First-principles data

LaYPdCu (space group F-43m), Ag substituting for Cu, 1 in 8 / r²SCAN / length of lattice vector a: 7.179 Å / average distance from the dopant site to its 8 nearest neighbors: 3.162 Å / ΔV_atom/V_atom: 0.831 %
AgY2Ge2 (space group P4/mbm, tetragonal), Al_Ge center, 1 in 12 / r²SCAN / length of lattice vector a: 7.143 Å / c-axis lattice parameter: 4.275 Å / average distance from the dopant site to its 9 nearest neighbors: 2.921 Å / ΔV_atom/V_atom: 0.554 %
Al7As2Sb5 (space group R3m), Hg substituting for Al (site 3 of 7), 1 in 21 / r²SCAN / length of lattice vector a: 4.270 Å / c-axis lattice parameter: 73.70 Å / average distance from the dopant site to its 4 nearest neighbors: 2.727 Å / ΔV_atom/V_atom: 0.688 %
fluorite-type PtAl2 (space group Fm-3m) / r²SCAN / length of lattice vector a: 5.901 Å [measured: a = 5.92 Å (cF12)]
AlCuPd2 (space group I4/mmm, tetragonal), Fe_Pd center, 10% Fe / GGA-PBEsol / length of lattice vector a: 3.979 Å / c-axis lattice parameter: 6.711 Å / average distance from the dopant site to its 12 nearest neighbors: 2.651 Å / ΔV_atom/V_atom: -0.895 %
Ni4CoSi10 (space group I4/m, tetragonal) / r²SCAN / length of lattice vector a: 8.453 Å / c-axis lattice parameter: 5.358 Å / crystal density: 4.984 g cm⁻³ / average nearest-neighbor distance: 2.306 Å / minimum nearest-neighbour distance: 2.303 Å
zeta′-SnAu5, Fe_Sn center, 1 in 4 / r²SCAN / length of lattice vector a: 5.054 Å / c-axis lattice parameter: 14.69 Å / average distance from the dopant site to its 12 nearest neighbors: 2.874 Å / ΔV_atom/V_atom: -1.781 %
GaAuTe2 (space group I-42d, tetragonal), Zn_Ga center, 1 in 8 / r²SCAN / length of lattice vector a: 6.224 Å / c-axis lattice parameter: 12.36 Å / average distance from the dopant site to its 4 nearest neighbors: 2.640 Å / ΔV_atom/V_atom: -0.505 %